Calculated properties

We ran HISS on Ni₆SiS₂(100) (I4mm, #107) (3.5-Å-thick slab) and found that its density of states within about 0.2 eV of the Fermi level is 0.301 states/eV per atom. We ran DFT-HSE06 on a thin (11-20)-oriented layer of SrAgCu (with a thickness of about 11 Å) (remark: doubtful) and found that its density of states within about 0.2 eV of the Fermi level is 0.340 states/eV per atom. We ran DFT-r2SCAN on VRuAg₂ (P4/nmm, #129) and found that its density of states within about 0.2 eV of the Fermi level is 0.494 states/eV per atom. We ran r2SCAN+D3(BJ) on a 2D slab of WReS₂Se₂ (Cm, #8) (N = 2 layers) and found that its density of states within about 0.2 eV of the Fermi level is 0.450 states/eV per atom. When BaCuZn₂(11-20) (R-3m, #166) (6.4-Å-thick slab) is calculated with SOGGA, the density of states within about 0.2 eV of the Fermi level is 0.708 states/eV per atom. When Zr2Ta2Rh (I4/mmm) is calculated with r2SCAN+D3(BJ)+SOC, the density of states within about 0.2 eV of the Fermi level is 0.940 states/eV per atom. When ZrNi₂Si(10-10) (P6₃/mmc, #194) (10.2-Å-thick slab) is calculated with DFT-HSE06, the density of states within about 0.2 eV of the Fermi level is 0.477 states/eV per atom. We ran DFT-r2SCAN on PdNiCuIn₂(11-20) (P3m1, #156) (8.6-Å-thick slab) (remark: doubtful) and found that its density of states within about 0.2 eV of the Fermi level is 0.548 states/eV per atom. We ran DFT-r2SCAN on La₃Rh₄Ga₂(010) (C2/m, #12) (4.2-Å-thick slab) and found that its density of states within about 0.2 eV of the Fermi level is 0.687 states/eV per atom. We ran DFT-HSE06 on TaFePt₂(100) (I4/mmm, #139) (5.7-Å-thick slab) and found that its density of states within about 0.2 eV of the Fermi level is 0.474 states/eV per atom, its spin polarisation near the Fermi level is 1.25 % and its largest spin moment on one atom is 3.551 μB. We ran r2SCAN+rVV10 on the (110) surface of SrCaPtAu (F-43m) (5.1 Å film) (remark: doubtful) and found that its density of states within about 0.2 eV of the Fermi level is 0.433 states/eV per atom. When TaW₂Mo₂ (R-3m, #166) is calculated with DFT (LDA), the density of states within about 0.2 eV of the Fermi level is 0.435 states/eV per atom. We ran DFT-r2SCAN on MgScAu2 (Fm-3m) and found that its density of states within about 0.2 eV of the Fermi level is 0.481 states/eV per atom and its mean Fermi velocity is 7.769 10⁵ m/s. When BaAu2Sn2 (P4/nmm) is calculated with DFT (LDA) (remark: doubtful), the density of states within about 0.2 eV of the Fermi level is 0.487 states/eV per atom. When SrZn₂Sn₂(100) (P2₁/m, #11) (9.4-Å-thick slab) is calculated with HSEsol (remark: doubtful), the density of states within about 0.2 eV of the Fermi level is 0.231 states/eV per atom. When LaSc₅Zn₄(110) (P4/mmm, #123) (4.7-Å-thick slab) is calculated with DFT-PBEsol, the density of states within about 0.2 eV of the Fermi level is 1.389 states/eV per atom. We ran DFT-PBEsol on Au₆CuAl₂(001) (Fmmm, #69) (12.4-Å-thick slab) (remark: doubtful) and found that its density of states within about 0.2 eV of the Fermi level is 0.320 states/eV per atom. We ran PBEsol+SOC on Fe₅Si (P-3m1, #164) and found that its density of states within about 0.2 eV of the Fermi level is 0.792 states/eV per atom, its largest spin moment on one atom is 2.326 μB and its largest orbital moment on one atom, in size is 0.044 μB. When CoNi₂Zn (I4/mmm, #139) is calculated with DFT-PBEsol, the density of states within about 0.2 eV of the Fermi level is 1.127 states/eV per atom, the mean Fermi velocity is 2.297 10⁵ m/s, the spin polarisation near the Fermi level is -65.61 %, the shear modulus (Hill average) is 83.32 GPa, the Young's modulus (Hill average) is 219.3 GPa and the elastic constant C11 is 255.0 GPa. We ran DFT-PBEsol on SrAu₂Sn₂(100) (P2₁/m, #11) (9.5-Å-thick slab) (remark: doubtful) and found that its density of states within about 0.2 eV of the Fermi level is 0.522 states/eV per atom. We ran DFT-PBEsol on MnFe₇(100) (I4/mmm, #139) (5.9-Å-thick slab) (remark: doubtful) and found that its density of states within about 0.2 eV of the Fermi level is 1.125 states/eV per atom, its spin polarisation near the Fermi level is -11.72 % and its largest spin moment on one atom is 2.936 μB. When the (010) surface of Mn2B (Fddd) (5.3 Å film) is calculated with DFT-r2SCAN (remark: doubtful), the density of states within about 0.2 eV of the Fermi level is 0.477 states/eV per atom, the spin polarisation near the Fermi level is 4.84 % and the largest spin moment on one atom is 3.621 μB. We ran DFT-PBEsol on a thin (100)-oriented layer of TaNb₈ (~10 Å thick, outermost Nb replaced by Cr) (remark: doubtful) and found that its density of states within about 0.2 eV of the Fermi level is 1.204 states/eV per atom. When double perovskite Sr₂CoOsO₆(100) (I4/m, #87) (11.0-Å-thick slab) is calculated with SOGGA (remark: doubtful), the density of states within about 0.2 eV of the Fermi level is 0.648 states/eV per atom, the spin polarisation near the Fermi level is 39.98 % and the largest spin moment on one atom is 2.351 μB.